Computed values

Hf3Ni4Si2 (space group P31m), neutral hafnium vacancy (V_Hf), 27 atoms per supercell
functional: DFT (PBEsol)
density of states N(E) averaged over approximately EF ± 0.4 eV: 0.725 states/eV per atom

Ti6NbBi (space group Amm2)
functional: DFT-LDA
density of states N(E) averaged over approximately EF ± 0.4 eV: 1.281 states/eV per atom

Sr2In2Bi2As (space group C2/m), silicon-on-bismuth substitution (Si_Bi), 1 in every 8 substituted
functional: r2SCAN meta-GGA
density of states N(E) averaged over approximately EF ± 0.4 eV: 0.294 states/eV per atom

tantalum disulfide (space group R-3m), aluminum-on-tantalum substitution (Al_Ta), 1 in every 8 substituted
functional: r2SCAN meta-GGA
density of states N(E) averaged over approximately EF ± 0.4 eV: 0.369 states/eV per atom

Pd9AgSn2 (space group P4/mmm)
functional: DFT-LDA
density of states N(E) averaged over approximately EF ± 0.4 eV: 0.788 states/eV per atom

Ga5NAs4 (space group Imm2), neutral arsenic antisite on the gallium site (As_Ga) (next to 4 As), 30 atoms per supercell
functional: DFT (PBEsol)
density of states N(E) averaged over approximately EF ± 0.4 eV: 0.134 states/eV per atom

η2-AlCu, neutral copper vacancy (V_Cu) (site 1 of 3), 30 atoms per supercell
functional: r2SCAN meta-GGA
density of states N(E) averaged over approximately EF ± 0.4 eV: 0.198 states/eV per atom

SrFeRhAs2 (space group I-4m2), neutral Rh-on-Fe antisite, 25-atom cell
functional: MS-B86bl
density of states N(E) averaged over approximately EF ± 0.4 eV: 0.437 states/eV per atom

La3Pd2Ge4 (space group C2/m)
functional: DFT (PBEsol)
density of states N(E) averaged over approximately EF ± 0.4 eV: 0.575 states/eV per atom

WMo2O8 (space group P-3m1)
functional: HSE06 hybrid DFT
density of states N(E) averaged over approximately EF ± 0.4 eV: 0.204 states/eV per atom

Ti4NiAgAl6 (space group Imm2), neutral silver antisite on the titanium site (Ag_Ti) (next to 8 Al, 2 Ni and 2 Ti), 24 atoms per supercell
functional: DFT-LDA
density of states N(E) averaged over approximately EF ± 0.4 eV: 0.713 states/eV per atom

MnFeRh4Al2 (space group P4/mmm), silver-on-rhodium substitution (Ag_Rh), 1 in every 16 substituted
functional: r2SCAN meta-GGA
density of states N(E) averaged over approximately EF ± 0.4 eV: 0.255 states/eV per atom
spin polarization around the Fermi energy: -5.73 %
net spin magnetization integrated over the cell: 35.68 μ_B
max. atomic spin moment ms: 3.970 μ_B

Pt3Se4Te2 (space group R3)
functional: r2SCAN-L
density of states N(E) averaged over approximately EF ± 0.4 eV: 0.308 states/eV per atom

Sr2Pd3AsP2 (space group Immm), neutral strontium vacancy (V_Sr) (next to 4 As, 2 P and 8 Pd), 32 atoms per supercell
functional: rev-vdW-DF2
density of states N(E) averaged over approximately EF ± 0.4 eV: 0.440 states/eV per atom

CaZn2AlSi (space group I-4m2), neutral Zn-on-Al antisite, 25-atom cell
functional: r2SCAN meta-GGA
density of states N(E) averaged over approximately EF ± 0.4 eV: 0.214 states/eV per atom

Ca4LaSe5 (space group I4/mmm), neutral selenium vacancy (V_Se) (next to 6 Ca), 30 atoms per supercell
functional: r2SCAN meta-GGA
density of states N(E) averaged over approximately EF ± 0.4 eV: 0.228 states/eV per atom

Ti2AlN MAX phase, sodium-on-titanium substitution (Na_Ti), 1 in every 16 substituted
functional: DFT (PBEsol)
density of states N(E) averaged over approximately EF ± 0.4 eV: 0.435 states/eV per atom

MgCdCu3Ga (space group P6_3mc)
functional: r2SCAN meta-GGA
density of states N(E) averaged over approximately EF ± 0.4 eV: 0.192 states/eV per atom
enthalpy of mixing ΔH_mix from the P63/mmc end members Mg2Cu3Ga and Cd2Cu3Ga: -17.30 meV/atom

Ta8Nb4Si4C15P (space group P3m1)
functional: HSE06 hybrid DFT
density of states N(E) averaged over approximately EF ± 0.4 eV: 0.288 states/eV per atom

Ti3Ta2NbRu6 (space group I4/mmm)
functional: DFT (PBEsol)
density of states N(E) averaged over approximately EF ± 0.4 eV: 1.102 states/eV per atom

Y6RhZn (space group C2/m), gallium-on-zinc substitution (Ga_Zn), 1 in every 4 substituted
functional: r2SCAN+SOC
density of states N(E) averaged over approximately EF ± 0.4 eV: 1.158 states/eV per atom

YTa7Se4 (space group C2/m), close pair
functional: HSE12
density of states N(E) averaged over approximately EF ± 0.4 eV: 0.360 states/eV per atom

MnPt5 (space group C2/m)
functional: DFT-LDA
density of states N(E) averaged over approximately EF ± 0.4 eV: 1.084 states/eV per atom
max. atomic spin moment ms: 3.496 μ_B

hafnium silicon telluride (space group P4/nmm)
functional: rev-vdW-DF2
density of states N(E) averaged over approximately EF ± 0.4 eV: 0.199 states/eV per atom

Pd5BiAs (space group P4/mmm)
functional: optB88-vdW
density of states N(E) averaged over approximately EF ± 0.4 eV: 0.529 states/eV per atom

Ca6NiSb2 (space group P-62m), lead-on-antimony substitution (Pb_Sb), 1 in every 12 substituted
functional: r2SCAN+SOC
density of states N(E) averaged over approximately EF ± 0.4 eV: 0.571 states/eV per atom

Hf3CuGa3 (space group C2/m), zirconium-on-hafnium substitution (Zr_Hf) (9-fold site), 1 in every 18 substituted
functional: HSE06 hybrid DFT
density of states N(E) averaged over approximately EF ± 0.4 eV: 0.444 states/eV per atom

SrHfIr2Al (space group I-4m2), zirconium-on-hafnium substitution (Zr_Hf), 1 in every 5 substituted
functional: r2SCAN meta-GGA
density of states N(E) averaged over approximately EF ± 0.4 eV: 0.492 states/eV per atom

MgLaRu2Ge2 (space group P4mm), silver-on-ruthenium substitution (Ag_Ru), 1 in every 8 substituted
functional: r2SCAN meta-GGA
density of states N(E) averaged over approximately EF ± 0.4 eV: 0.467 states/eV per atom

V2Pd (space group Fd-3m), neutral palladium vacancy (Vac_Pd), 24 atoms per supercell
functional: r2SCAN meta-GGA
density of states N(E) averaged over approximately EF ± 0.4 eV: 0.930 states/eV per atom

La2Ag2O5 (space group C2/m), mercury-on-silver substitution (Hg_Ag), 1 in every 8 substituted
functional: r2SCAN+D3(BJ)-ATM+SOC
density of states N(E) averaged over approximately EF ± 0.4 eV: 0.174 states/eV per atom

WIr8 (space group I4/mmm), silver-on-iridium substitution (Ag_Ir) (next to 11 Ir and 1 W), 1 in every 24 substituted
functional: r2SCAN+SOC
density of states N(E) averaged over approximately EF ± 0.4 eV: 0.742 states/eV per atom